Formula & Symmetry & System & Functional & Remark & Result \\
\hline
amorphous indium gallium zinc oxide with an atomic ratio of In:Ga:Zn = 5:1:6 & - & O atom (neighbours Zn at 1.91 Å (which has 4 O), In at 2.15 Å (5 O), In at 2.35 Å (6 O), In at 2.43 Å (6 O); 2.79 Å from the defect) at an O vacancy (charge +2; the missing O was bonded to 2 In and 2 Zn; nearest metals Zn at 1.9 Å, In at 2.2 Å, In at 2.3 Å, Zn at 2.6 Å and Ga at 3.2 Å) & HSE06 on r2SCAN geometries & such values missed their lab check; a learned potential made the glass; the sign means little, as η is near 1 & oxygen-17 quadrupolar coupling C_Q 3.27 MHz; asymmetry η$_{Q}$ of the quadrupole coupling tensor 0.91 \\
monoclinic P21/c ZrO$_{2}$ doped with 9.38% Ce on the cation sites & - & stress-free, one quasi-random Zr29Ce3O64 cell & PBEsol & - & mean static dielectric constant at fixed strain 21.9; smallest principal component of the clamped static dielectric tensor 18.4; intermediate principal static κ at fixed strain 22.5; largest principal static dielectric constant at fixed strain 24.6 \\
amorphous SiO2 with 4.1 OH per nm² & - & etch step (*O)2SiF2 + HF(g) → (*O)SiF3 + *OH (HF breaking the Si-O back bond, with a neighbouring group of the surface as the proton's relay), at a site where one Si atom starts bonded to F at 1.58, F at 1.58, O at 1.59, O at 1.61 Å, 1.45 nm² cell & RPBE//r2SCAN+rVV10 & r2SCAN+rVV10 missed its lab check on barriers; one patch of a glass that a learned potential made; one site of one small amorphous model; the surface is metastable, as it has a lower form & E$_{a}$ from the adsorbed state 2.36 eV; transition-state energy relative to the separated reactants 2.03 eV \\
interstitial Al atom in fluorinated silicate glass (SiOF) containing 7% F & - & charge 0, mean over cells & r2SCAN & the glass is a bond-switching model & Bader charge on the aluminum (Al) atom before migration 2.60 e; total magnetisation at the starting point of the migration path 1 μB; d$_{min}$(Al–X), X = any atom, migration initial state 1.68 angstrom; deformation energy of the glass, initial site of the hop 12.22 eV \\
monoclinic (P21/c) Hf0.5Zr0.5O2 with Lu on 6.25% of the cation sites and Ta on 6.25% of the cation sites & - & stress-free, one quasi-random Hf14Zr14Lu2Ta2O64 cell & r2SCAN+rVV10 & - & mean static dielectric constant at fixed strain 18.8; smallest principal component of the clamped static dielectric tensor 15.3; intermediate principal static κ at fixed strain 19.8; largest principal static dielectric constant at fixed strain 21.4 \\
HN(CH$_{3}$)$_{2}$ on the N/Ti-terminated (100) surface of TiN & - & - & detailed balance with unit sticking on optB88-vdW//rev-vdW-DF2 & the same calculation in rev-vdW-DF2 missed its lab check on binding energies & log10(k$_{des}$/s⁻¹) at 200 °C 5.9; log10(k$_{des}$/s⁻¹) at 300 °C 7.7; log10(k$_{des}$/s⁻¹) at 400 °C 9.0 \\
amorphous WO3 with 4.1 OH per nm² (a model of tungsten's native oxide) & - & tetrakis(dimethylamido)hafnium adsorbed on a full inhibitor layer of acetic acid (bound by AcOH + OH* → C2H3O2* + H2O; 3.4 per nm²), 1.46 nm² cell & transition-state theory on rev-vdW-DF2//r2SCAN+rVV10 & not checked against measurements; may be too low, as electrons probably enter the slab's coarsely sampled conduction band; one patch of a glass that a learned potential made; with estimated vibrations & activation energy of non-dissociative desorption at 250 °C (Arrhenius) 1.06 eV; log10 of the molecular desorption rate constant in s⁻¹ at 150 °C 10.0; log10 of the molecular desorption rate constant in s⁻¹ at 250 °C 12.4 \\
polycrystalline fluorite NiSi2 interconnect line with a 2 nm nonconducting liner & - & trench twice as deep as wide, 295 K, diffuse walls, grains as long as the conductor is wide & LAK + a Boltzmann-Landauer line model & not checked against measurements; some of the line model's inputs missed their lab checks; the grain boundaries' resistance may not be converged & R/L (w$_{trench}$ = 10 nm) 9570 Ω/μm; R/L (w$_{trench}$ = 15 nm) 2040 Ω/μm; R/L (w$_{trench}$ = 20 nm) 781 Ω/μm; R/L (w$_{trench}$ = 50 nm) 55.9 Ω/μm \\
gaseous IrI(CO) & - & name: carbonyliodoiridium & r2SCAN-D4//ωB97X-D3(BJ) & not checked against measurements; a ground state's spin is unsure; probably a little low, as the bonds to iodine come out too short & EA (vertical) 3.03 eV \\
N_O defect in a-In-Ga-Zn-O with a cation ratio of In:Ga:Zn = 1:4:1 & - & at an O site originally bonded to Ga at 1.81 Å, Ga at 1.93 Å, Ga at 1.94 Å & HSE06 (relaxed in HSE06) & a learned potential made the glass; not checked against measurements, and a related check on crystals missed; one site in one model; includes a lasting rearrangement of the glass & incorporation energy of ½N$_{2}$ into the O vacancy (initial charge 0, final charge -1, Fermi energy at the CBM, negative if exothermic) -1.13 eV; incorporation energy of ½N$_{2}$ into the O vacancy (initial charge +2, final charge -1, Fermi energy at the CBM, negative if exothermic) -2.19 eV \\
c-BN & - & substitutional Na on the B site (NaB), charge -2, no free-carrier scattering, 1e20 defects/cm³ & PBEsol (partly with r2SCAN force constants) + T-matrix and Boltzmann transport & the same calculation in r2SCAN missed its lab check on dopants that give free carriers; the defect's scattering is probably a little low & LTC at room temperature with the defect modelled solely by changes in interatomic force constants 370 W m-1 K-1 \\
AlN(0001), with NH2 on three in four of the top Al atoms and NH3 on the rest & - & reaction N-H* + Ru(dmpd)2 → N-Ru(dmpd)* + Hdmpd (Ru(dmpd)2 = bis(2,4-dimethylpentadienyl)ruthenium), 1.00 nm² cell, gas at 10 Pa & transition-state theory on r2SCAN+rVV10 & this method missed its lab check on sticking probabilities; a lower path may exist; the polar slab has an unscreened field & Arrhenius activation energy of the surface reaction starting from the adsorbed state at 250 °C 2.69 eV; log10 of the frequency factor for reaction of the adsorbed molecule in s⁻¹ at 250 °C 12.7; log10 of the rate constant from the adsorbed state in s⁻¹ at 250 °C -13.2; log10 of the reverse rate constant in s⁻¹ at 250 °C 7.8; log10 of the probability of reaction per gas-surface collision at 250 °C -24.6 \\
cubic Y2O3 & Ia-3 & Ag on Y's site, on the 8a site with 6 O neighbours at a mean 2.28 Å & DD-RSH-CAM & - & 0–0 transition energy for electron capture starting from charge state -1 3.91 eV; relaxation energy for electron capture in charge state -1 1.51 eV; avg. phonon energy (e⁻ capture at q = -1) 56 meV; lower limit of the Huang-Rhys parameter for electron capture at q = -1 27.2; classical barrier height E$_{b}$ for radiationless electron capture at defect charge -1 0.95 eV; free-to-bound emission peak (radiative electron capture, initial q = -1) 2.39 eV \\
aqueous conversion of [Zn(NO3)(H2O)5]⁺ (octahedral, singlet, ligand bound by 1 O) to [Zn(NO3)(H2O)4]⁺ (trigonal bipyramidal, singlet, ligand bound by 1 O) & - & balanced by liquid water; ligand, in any protonation state: nitrate & ωB97M-V/SMD//B3LYP-D4 with 12 explicit outer waters and a learned potential's vibrations & not checked against measurements; unsure by about 10 kJ/mol & ΔG° at 25 °C 14.0 kJ/mol \\
an O vacancy near the interface of amorphous ZrO2 on amorphous SiO2 & - & 3.1 Å into the amorphous SiO2 from interface 1, at a site bonded to 2 Si & HSE06 & one site in one model; this method missed its lab check & (+2/0) charge transition level above the VBM of amorphous ZrO$_{2}$ 2.85 eV; (+2/0) charge transition level below the CBM of amorphous ZrO$_{2}$ 2.21 eV; (+2/0) charge transition level above the VBM of amorphous SiO$_{2}$ 3.61 eV; (+2/0) charge transition level below the CBM of amorphous SiO$_{2}$ 3.87 eV \\
OH-containing amorphous SiO$_{2}$ (OH/Si molar ratio 1/6, cell composition Si$_{36}$O$_{75}$H$_{6}$) & - & reaction Si-O + HF → Si-F + H-O of one molecule with one Si-O bond, at one 1.62 Å bond picked for a low product, with the attacked Si bonded to 4 O, and the leaving O to 2 Si at an angle of 138° to the bond & PBE0-D3(BJ) on r2SCAN+rVV10 geometries & the same calculation in r2SCAN+rVV10 missed its lab check on reaction energies; the glass is a bond-switching model & ΔE$_{rxn}$ (vs. free molecule + empty glass, negative = favourable) -0.69 eV \\